Simulation summary

Compound  Symmetry  System  Method  Remark  Result
ZnCs₃Br₅  I4/mcm, no. 140  biaxially strained by -4.5% in the (001) plane  PBEsol  doubtful  hole mass (harmonic mean over directions) 1.495 m_e
zinc blende ZnTe  -  biaxially strained by +1.5% in the (001) plane  PBE  -  energy relative to the unstrained cell 1.864 meV/atom; mean in-plane stress, positive in tension 0.887 GPa
Zr₂NbTaSi₄  Pmmm, no. 47  under 2.5 GPa  PBEsol  -  volume 16.1 Å³ per atom
ordered In₀.₅Al₀.₅P  P-4m2, no. 115  -  WC  -  hole mass (harmonic mean over directions) 0.247 m_e